Task: estimate the RPBE result for a single Hf atom adsorbed at an A-type, square-microfaceted step of Au(111) (remark: the same calculation in r2SCAN+rVV10 missed its lab check on barriers; the adatom is metastable, as it's lower once it enters or rearranges the surface; it may sink or react before it hops).
Answer: terrace hopping barrier, upper terrace 0.000 eV

Task: estimate the r2SCAN+rVV10 result for a single Co adatom at an A step (with a square microfacet) of Rh(111) (remark: this method missed its lab check on barriers; the slab's magnetism may be an artefact).
Answer: terrace hopping barrier, upper terrace 0.138 eV, edge-diffusion activation barrier at the lower step edge (hop mechanism) 0.570 eV, E_hop for descent over the step (from the upper edge) 0.462 eV, Ehrlich–Schwoebel barrier for hopping (step-descent saddle energy minus terrace saddle energy) 0.475 eV, Ea for step descent by exchange (initial state at the upper step edge) 0.408 eV and Schwoebel barrier for exchange at the step edge (descent saddle less terrace saddle) 0.421 eV

Task: estimate the r2SCAN+rVV10 result for a single Hf atom adsorbed at an A-type, square-microfaceted step of Cu(111) (remark: this method missed its lab check on barriers; the adatom is metastable, as it's lower once it enters or rearranges the surface).
Answer: terrace hopping barrier, upper terrace 0.058 eV, edge-diffusion activation barrier at the lower step edge (hop mechanism) 0.247 eV, E_hop for descent over the step (from the upper edge) 1.038 eV, Ehrlich–Schwoebel barrier for hopping (step-descent saddle energy minus terrace saddle energy) 1.137 eV, Ea for step descent by exchange (initial state at the upper step edge) 0.010 eV and Schwoebel barrier for exchange at the step edge (descent saddle less terrace saddle) 0.110 eV

Q: What does RPBE give for a single Fe adatom at a close-packed step of W(110) (remark: the same calculation in r2SCAN+rVV10 missed its lab check on barriers)?
A: The terrace hopping barrier, upper terrace is 0.514 eV, the edge-diffusion activation barrier at the lower step edge (hop mechanism) is 0.510 eV, the E_hop for descent over the step (from the upper edge) is 0.945 eV, the Ehrlich–Schwoebel barrier for hopping (step-descent saddle energy minus terrace saddle energy) is 0.693 eV, the Ea for step descent by exchange (initial state at the upper step edge) is 1.423 eV and the Schwoebel barrier for exchange at the step edge (descent saddle less terrace saddle) is 1.171 eV.